Simulation summary

Ni<sub>9</sub>InSb<sub>2</sub> (P-3m1) was studied in r2SCAN, where its lowest zone-center optical phonon frequency (negative if imaginary) equals 97.39 cm^-1.

CaZrGa (P4/nmm) was studied in PET-MAD-S 1.6 (machine-learned potential), where its lowest zone-center optical phonon frequency (negative if imaginary) equals 71.15 cm^-1.

SrMgZnGa2 (I-4m2) (at 2 GPa) was studied in r2SCAN, where its lowest zone-center optical phonon frequency (negative if imaginary) equals 99.38 cm^-1.

Within HSE06, ZrNb<sub>2</sub>N (P4/nmm) is found to have a lowest zone-center optical phonon frequency (negative if imaginary) of 85.51 cm^-1.